L12 GaPt3 (221) surface / r²SCAN / surface energy per unit area: 1.73 J/m2